zinc sulphide in P6222 was studied in B3LYP, where its calculated lowest direct band-gap energy E_dir equals 3.136 eV. Measurements on ZnS (β, F-43m) find a band gap of 3.6 eV (0 K).
Cs2SnHgBr6 in R-3 ((0001) in-plane biaxial strain of +3.6%) was studied in HSE06, where its calculated lowest direct band-gap energy E_dir equals 1.785 eV, its total energy per atom referenced to zero strain equals 9.332 meV/atom and its average in-plane stress (tensile positive) equals 1.100 GPa.